DFT results

1. gaseous Fe(CO)3(N2), name: tricarbonyl(dinitrogen)iron: ωB97M-V//ωB97X-D3(BJ) (remark: spin-contaminated) energy of the relaxed anion relative to the anion at the neutral geometry -0.44 eV
2. gaseous MnBr(CO), name: bromo(carbonyl)manganese: ωB97M-V//ωB97X-D3(BJ) (remark: spin-contaminated; the ion may have a lower form) energy of the relaxed anion relative to the anion at the neutral geometry 0.08 eV
3. gaseous W(CO)2, name: dicarbonyltungsten: ωB97M-V//ωB97X-D3(BJ) (remark: spin-contaminated) energy of the relaxed anion relative to the anion at the neutral geometry -0.03 eV
4. gaseous VCl, name: vanadium monochloride: ωB97M-V//ωB97X-D3(BJ) energy of the relaxed anion relative to the anion at the neutral geometry -0.05 eV
5. gaseous IrHF, name: fluorohydridoiridium: ωB97M-V//ωB97X-D3(BJ) (remark: a ground state's spin is unsure; not a one-electron transition, so may not be a spectrum's first strong band) energy of the relaxed anion relative to the anion at the neutral geometry -0.82 eV
6. gaseous TiF3(NH3), name: amminetrifluorotitanium: ωB97M-V//ωB97X-D3(BJ) (remark: a ground state's spin is unsure; spin-contaminated) negative of the anion's reorganization energy from the neutral geometry (anion fragments into a loose complex) -0.18 eV
7. gaseous BCl2(OH2), name: aquadichloroboron: ωB97M-V//ωB97X-D3(BJ) (remark: spin-contaminated) negative of the anion's reorganization energy from the neutral geometry (anion fragments into a loose complex) -1.42 eV
8. gaseous Co(OH), name: hydroxocobalt: ωB97M-V//ωB97X-D3(BJ) (remark: spin-contaminated) energy of the relaxed anion relative to the anion at the neutral geometry -0.06 eV
9. gaseous LaCp2, name: bis(cyclopentadienyl)lanthanum: ωB97M-V//ωB97X-D3(BJ) (remark: a ground state's spin is unsure; spin-contaminated) energy of the relaxed anion relative to the anion at the neutral geometry -0.09 eV
10. gaseous Mo(C2H4), name: (ethylene)molybdenum: ωB97M-V//ωB97X-D3(BJ) (remark: a ground state's spin is unsure; spin-contaminated) energy of the relaxed anion relative to the anion at the neutral geometry -0.01 eV
11. gaseous HfCpBr2, name: dibromo(cyclopentadienyl)hafnium: ωB97M-V//ωB97X-D3(BJ) (remark: a ground state's spin is unsure) energy of the relaxed anion relative to the anion at the neutral geometry -0.07 eV
12. gaseous MoHF4, name: tetrafluorohydridomolybdenum: ωB97M-V//ωB97X-D3(BJ) energy of the relaxed anion relative to the anion at the neutral geometry -1.03 eV
13. gaseous RuMe(CO), name: carbonyl(methyl)ruthenium: ωB97M-V//ωB97X-D3(BJ) (remark: a ground state's spin is unsure) energy of the relaxed anion relative to the anion at the neutral geometry -0.31 eV
14. gaseous MnS, name: manganese monosulfide: ωB97M-V//ωB97X-D3(BJ) (remark: a ground state's spin is unsure) energy of the relaxed anion relative to the anion at the neutral geometry -0.14 eV
15. gaseous IrI, name: iridium monoiodide: ωB97M-V//ωB97X-D3(BJ) (remark: a ground state's spin is unsure) energy of the relaxed anion relative to the anion at the neutral geometry -0.05 eV
16. gaseous MoO2Cl(OEt), name: chloro(ethoxo)dioxomolybdenum: ωB97M-V//ωB97X-D3(BJ) energy of the relaxed anion relative to the anion at the neutral geometry -0.92 eV